Simulation summary

crystal & symmetry & system & method & result \\
\hline
PbPt2O3 & Cmmm & - & MACE-MPA-0 (machine-learned potential) & Voigt–Reuss–Hill shear modulus 24.35 GPa; polycrystalline Young's modulus (Hill) 67.04 GPa; ν_H 0.377; aggregate compressional wave velocity V_P 3.319 km/s; aggregate shear-wave velocity V_S 1.477 km/s; Θ_D (elastic) 196.9 K \\
CaZn3O4 & Amm2 & - & WC & Voigt–Reuss–Hill shear modulus 20.35 GPa; polycrystalline Young's modulus (Hill) 57.81 GPa; ν_H 0.420; aggregate compressional wave velocity V_P 5.656 km/s; aggregate shear-wave velocity V_S 2.095 km/s \\
Zn3CdTe4 & P-43m & - & GGA-PBEsol & Voigt–Reuss–Hill shear modulus 21.08 GPa; polycrystalline Young's modulus (Hill) 55.22 GPa; elastic constant C11 66.61 GPa; elastic constant C12 39.40 GPa; elastic constant C44 28.26 GPa \\
SnZrO3 & Pm-3m & pressurized to 5 GPa & GGA-PBEsol & Voigt–Reuss–Hill shear modulus 82.52 GPa; polycrystalline Young's modulus (Hill) 216.4 GPa; elastic constant C11 369.4 GPa; elastic constant C12 102.2 GPa; elastic constant C44 59.16 GPa \\